Pt₂As (space group I4/mmm)
functional: DFT-PBEsol
ΔE_f: -0.15 eV per atom